DFT results

compound & symmetry & experiment & theory & result \\
\hline
Sc$_2$GeTe$_4$ & C2/m & - & Boltzmann equation in the hybrid HSE06 & proportion of lattice thermal conductivity due to interband phonon tunnelling at 300 K (Boltzmann transport, HSE06) 21.73 %; maximum-to-minimum directional phonon thermal conductivity ratio at 300 K from HSE06 1.33; smallest principal value of the lattice thermal conductivity tensor at 300 K (HSE06) 0.79 W/mK; mean fractional phonon linewidth ⟨Γ/ω⟩ at T = 300 K from HSE06 6.5 %; mean phonon thermal conductivity at 300 K from Boltzmann transport with the HSE06 hybrid functional 0.90 W/mK \\
Sm$_2$MgPtO$_6$ & P2$_1$/c & - & Boltzmann equation in the hybrid HSE06 & proportion of lattice thermal conductivity due to interband phonon tunnelling at 300 K (Boltzmann transport, HSE06) 5.93 %; max-to-min anisotropy ratio of the phonon thermal conductivity at 300 K from HSE06 BTE calculations 1.10; smallest principal value of the lattice thermal conductivity tensor at 300 K (HSE06) 5.27 W/mK; HSE06 mean relative line width of the phonon modes at 300 K from the Peierls-Boltzmann equation 2.07 %; mean phonon thermal conductivity at 300 K from Boltzmann transport with the HSE06 hybrid functional 5.57 W/mK \\
Ba2ZnSe3 & Pnma & - & Boltzmann equation in the hybrid HSE06 & proportion of lattice thermal conductivity due to interband phonon tunnelling at 300 K (Boltzmann transport, HSE06) 13.27 %; max-to-min anisotropy ratio of the phonon thermal conductivity at 300 K from HSE06 BTE calculations 2.04; LTC in the most thermally resistive direction at 300 K from the phonon Boltzmann equation at the HSE06 level 0.80 W/mK; HSE06 mean relative line width of the phonon modes at 300 K from the Peierls-Boltzmann equation 2.17 %; orientation-averaged phonon thermal conductivity at 300 K calculated with the HSE06 hybrid functional 1.09 W/mK \\
GaAlN2 & P3m1 & - & Boltzmann equation in the hybrid HSE06 & proportion of lattice thermal conductivity due to interband phonon tunnelling at 300 K (Boltzmann transport, HSE06) 0.03 %; max-to-min anisotropy ratio of the phonon thermal conductivity at 300 K from HSE06 BTE calculations 1.55; smallest principal value of the lattice thermal conductivity tensor at 300 K (HSE06) 138.58 W/mK; HSE06 mean relative line width of the phonon modes at 300 K from the Peierls-Boltzmann equation 0.30 %; mean phonon thermal conductivity at 300 K from Boltzmann transport with the HSE06 hybrid functional 189.63 W/mK \\
NaCuZrSe3 & Pnma & - & Boltzmann equation in the hybrid HSE06 & proportion of lattice thermal conductivity due to interband phonon tunnelling at 300 K (Boltzmann transport, HSE06) 15.55 %; HSE06 mean relative line width of the phonon modes at 300 K from the Peierls-Boltzmann equation 4.80 %; orientation-averaged phonon thermal conductivity at 300 K calculated with the HSE06 hybrid functional 1.3 W/mK \\
CuMg$_2$GaS$_4$ & I$\bar{4}$2m & - & Boltzmann equation in the hybrid HSE06 & proportion of lattice thermal conductivity due to interband phonon tunnelling at 300 K (Boltzmann transport, HSE06) 3.33 %; max-to-min anisotropy ratio of the phonon thermal conductivity at 300 K from HSE06 BTE calculations 1.09; LTC in the most thermally resistive direction at 300 K from the phonon Boltzmann equation at the HSE06 level 5.40 W/mK; HSE06 mean relative line width of the phonon modes at 300 K from the Peierls-Boltzmann equation 2.52 %; orientation-averaged phonon thermal conductivity at 300 K calculated with the HSE06 hybrid functional 5.72 W/mK \\
Y$_2$NS & R$\bar{3}$m & - & Boltzmann equation in the hybrid HSE06 & proportion of lattice thermal conductivity due to interband phonon tunnelling at 300 K (Boltzmann transport, HSE06) 0.44 %; HSE06 mean relative line width of the phonon modes at 300 K from the Peierls-Boltzmann equation 0.97 % \\
CaSc$_2$O$_4$ & Pmmn & - & Boltzmann equation in the hybrid HSE06 & proportion of lattice thermal conductivity due to interband phonon tunnelling at 300 K (Boltzmann transport, HSE06) 12.44 %; max-to-min anisotropy ratio of the phonon thermal conductivity at 300 K from HSE06 BTE calculations 1.79; LTC in the most thermally resistive direction at 300 K from the phonon Boltzmann equation at the HSE06 level 4.15 W/mK; mean fractional phonon linewidth ⟨Γ/ω⟩ at T = 300 K from HSE06 2.1 %; orientation-averaged phonon thermal conductivity at 300 K calculated with the HSE06 hybrid functional 6.22 W/mK \\
CuAl$_3$P$_2$Se$_2$ & P$\bar{4}$m2 & - & Boltzmann equation in the hybrid HSE06 & proportion of lattice thermal conductivity due to interband phonon tunnelling at 300 K (Boltzmann transport, HSE06) 1.19 %; max-to-min anisotropy ratio of the phonon thermal conductivity at 300 K from HSE06 BTE calculations 2.56; LTC in the most thermally resistive direction at 300 K from the phonon Boltzmann equation at the HSE06 level 4.19 W/mK; HSE06 mean relative line width of the phonon modes at 300 K from the Peierls-Boltzmann equation 1.11 %; mean phonon thermal conductivity at 300 K from Boltzmann transport with the HSE06 hybrid functional 8.55 W/mK; isotropically averaged κ$_{ph}$ for 20 nm grains at 300 K at the HSE06 level 2.95 W/mK \\
jeppeite (K$_2$Ti$_6$O$_{13}$) & - & thermal conductivity 3.52 W/(m K) (ceramic, 300 K, 2.2% porosity) & Boltzmann equation in the hybrid HSE06 & proportion of lattice thermal conductivity due to interband phonon tunnelling at 300 K (Boltzmann transport, HSE06) 18.00 %; max-to-min anisotropy ratio of the phonon thermal conductivity at 300 K from HSE06 BTE calculations 2.16; smallest principal value of the lattice thermal conductivity tensor at 300 K (HSE06) 2.50 W/mK; HSE06 mean relative line width of the phonon modes at 300 K from the Peierls-Boltzmann equation 3.10 %; mean phonon thermal conductivity at 300 K from Boltzmann transport with the HSE06 hybrid functional 4.01 W/mK \\
Nd$_2$SnTe & I4$_1$/amd & - & Boltzmann equation in the hybrid HSE06 & proportion of lattice thermal conductivity due to interband phonon tunnelling at 300 K (Boltzmann transport, HSE06) 2.18 %; HSE06 mean relative line width of the phonon modes at 300 K from the Peierls-Boltzmann equation 0.43 % \\
Al$_2$GeTe & I$\bar{4}$2d & - & Boltzmann equation in the hybrid HSE06 & proportion of lattice thermal conductivity due to interband phonon tunnelling at 300 K (Boltzmann transport, HSE06) 0.63 %; max-to-min anisotropy ratio of the phonon thermal conductivity at 300 K from HSE06 BTE calculations 1.08; LTC in the most thermally resistive direction at 300 K from the phonon Boltzmann equation at the HSE06 level 21.37 W/mK; HSE06 mean relative line width of the phonon modes at 300 K from the Peierls-Boltzmann equation 0.74 %; orientation-averaged phonon thermal conductivity at 300 K calculated with the HSE06 hybrid functional 22.47 W/mK \\